rock-salt ZrN (Fm-3m), (110) surface, 9.7 Å film by r²SCAN+SOC => D(E) averaged from about 0.2 eV below to about 0.2 eV above EF 0.378 states/eV per atom
FeRu2B3 (R32) by r2SCAN meta-GGA => D(E) averaged from about 0.4 eV below to about 0.4 eV above EF 0.344 states/eV per atom, ΔE_mix vs. P-6m2 RuB and P-6m2 FeB 41.09 meV per atom
NaCl-type GdP, (001) face, film thickness 11.3 Å by LDA (VWN) (remark: doubtful) => DOS spin polarization near EF 40.68 %
Cu5NiPt4 (#12), (100) face, film thickness 13.0 Å by r2SCAN meta-GGA => D(E) averaged from about 0.2 eV below to about 0.2 eV above EF 0.547 states/eV per atom, DOS spin polarization near EF -24.74 %, maximum spin magnetic moment on a single atom 1.010 μB
P2SSbSc4 (#65) by PET-MAD-S 1.6 (machine-learned potential) => arithmetic mean of the Voigt and Reuss shear moduli 61.25 GPa, isotropic Young's modulus in the Voigt–Reuss–Hill (VRH) scheme 148.2 GPa, largest normal-mode wavenumber at the simulation cell's Brillouin-zone center 296.5 cm⁻¹, ΔE_mix vs. Cmmm Sc4Sb3S and Cmmm Sc4P3S 63.32 meV per atom, VRH Poisson's ratio 0.210, longitudinal wave velocity of the polycrystalline aggregate 6.393 km/s
Ge2Nb2Ta (#127), (100) face, film thickness 6.8 Å by r2SCAN meta-GGA => ⟨dNN⟩ 2.627 Å, slab thickness between the outermost nuclei 5.517 Å, min. internuclear distance 2.602 Å
InSiTe3 (#162), Au-on-In substitution, 1 in every 6 substituted by HSE06 hybrid DFT => theoretical energy gap between occupied and unoccupied states 0.000 eV
SrRuTeO6 (P312) by mBEEF => maximum spin magnetic moment on a single atom 1.524 μB
Cu3Zn (C2/m), neutral Cu vacancy (site 3 of 3), 32-atom cell, Zn-rich by r2SCAN meta-GGA => formation energy 0.85 eV
IrNiV6 (#200), Au-on-Ir substitution, 1 in every 4 substituted by r2SCAN meta-GGA => unit-cell parameter a 4.712 Å, average distance from the dopant site to its 12 nearest neighbors 2.680 Å, change in cell volume per atom 0.738 %
ordered PbTe0.5S0.5 (#47) by HSE06 hybrid DFT => volume 30.6 Å^3/atom
GaAl6P7 (R3), neutral Cu interstitial, 28-atom cell by vdW-DF2 => theoretical widest band gap in the vicinity of the Fermi level 1.756 eV, theoretical energy gap between occupied and unoccupied states 0.000 eV